Computed values

Q: What does AFQMC give for In$_2$H$_2$I$_3$Br (Fmm2, #42)?
A: The E$_{coh}$ per atom is 2.274 eV per atom.